Calculated properties

RuNiAgAl2 [I4mm] by r²SCAN+rVV10 → ΔE_f -0.43 eV/atom
SrPtAs [P63/mmc] by PET-MAD-S 1.6 (machine-learned potential) → ΔE_f -1.16 eV/atom
Pt5In [P-62m] by optB86b-vdW → ΔE_f -0.19 eV/atom
PtAu2Zn3 [P4/mmm] by HSE06 → ΔE_f -0.39 eV/atom